Computed values

- a-SiO2 on a-InGaZnO4 (model 2), added Mg atom (bonded to 4 O at 1.93 to 2.02 Å; 4.1 Å into the amorphous InGaZnO4 from the interface) at Mg on Ga's site with added H (charge 0; 3.3 Å into the amorphous InGaZnO4 from the interface) in a stack: DFT-HSE06 (remark: one small model of the interface) ground-state intrinsic atomic orbital (IAO) charge on the magnesium atom 1.66 e